DFT results

At the PBEsol level, Nb substituting for Hf in Hf4CuSi in P4/mcc (1 in 16) shows a density of electronic states g(E) within roughly 0.4 eV on either side of the Fermi level of 0.905 states/eV per atom. According to PBEsol, the (111) Sc6In2N surface in Fm-3m (film 20.6 angstroms in thickness) has a density of electronic states g(E) within roughly 0.2 eV on either side of the Fermi level of 1.007 states/eV per atom. At the HSE06 level, the (10-10) Sc2ZrO surface in P63/mmc (film 10.9 angstroms in thickness) (remark: doubtful: it includes the strain energy of another functional's geometry) shows a specific surface energy of 1.65 J/m². At the r2SCAN+rVV10 level, Cr substituting for V (next to 1 Rh and 13 V) in V7Rh in I4/mmm (1 in 28) shows a density of electronic states g(E) within roughly 0.4 eV on either side of the Fermi level of 0.911 states/eV per atom. At the r2SCAN level, mercury substituting for zinc (site 2 of 5) in CaYZn10 in Pmmm (1 of 20 replaced) shows a lattice constant a of 4.177 Å, a lattice parameter b of 5.276 Å, a unit-cell edge length c of 9.380 Å, a mean dopant–neighbour distance over the 8 closest atoms of 2.756 Å and a lattice volume change on a per-atom basis of 2.214 %. According to HSE06, iodine substituting for sulfur (site 2 of 3) in γ-lithium thiophosphate (1 of 16 replaced) has a lattice constant a of 7.756 Å, a lattice parameter b of 6.536 Å, a unit-cell edge length c of 6.440 Å, a mean nearest-neighbor distance d_NN of the dopant site of 2.601 Å and a lattice volume change on a per-atom basis of 3.721 %. At the r2SCAN level, the (100) surface of Mg5Se4Te in I-4m2 (6.4 Å film) shows a specific surface energy of 0.52 J/m². At the r2SCAN+SOC level, indium substituting for palladium (next to 7 Al, 1 Hf and 6 Pd) in HfPd3Al2 in P-3m1 (1 of 18 replaced) (remark: doubtful: it includes the strain energy of another functional's geometry) shows a substitutional energy of 2.09 eV. At the vdW-DF3-opt1 level, IrNi3Si2 in Pmc21 shows a density of electronic states g(E) within roughly 0.4 eV on either side of the Fermi level of 0.307 states/eV per atom. According to HSE06, titanium monosulfide (TiS) in P-6m2 has a calculated band gap of 0.00 eV. According to r2SCAN+rVV10, germanium substituting for nitrogen in cadmium cyanamide (CdCN2) in R-3m (3.85% Ge doping) has a calculated largest E_g near the Fermi energy of 1.722 eV and a calculated electronic gap between occupied and empty levels of 0.000 eV. According to SCAN+rVV10, Ca substituting for La (6-fold site) in La3Al2 in P4/mbm (1 in 18) has a density of electronic states g(E) within roughly 0.4 eV on either side of the Fermi level of 1.111 states/eV per atom. According to HSEsol, MoCrAs3P in Cm has a cell volume per atom of 14.6 Å3/atom. According to HSE06, the (110) PdAgZn2 surface in Fm-3m (film 6.5 angstroms in thickness) (remark: doubtful: it includes the strain energy of another functional's geometry) has a specific surface energy of 1.00 J/m². According to PBEsol, the (001) GdBiO4 surface in P21/c (film 3.9 angstroms in thickness) has a specific surface energy of 0.97 J/m². At the HSE06+D3(BJ) level, Pd3NiSe8 in C2/m (remark: doubtful: it includes the strain energy of another functional's geometry) shows an E_f of -0.33 eV/atom.